{"formula": "amorphous Al2O3 film surface with an areal OH density of 7.2/nm²", "case": "ethanol adsorbed, 1.11 nm² surface unit cell", "xc": "r²SCAN+rVV10", "remark": "one patch of a glass that a learned potential made; the slab has a lower form", "shortest distance from the molecule's O to the surface's Al [angstrom]": 1.98, "Q_Bader(adsorbate) [e]": 0.00}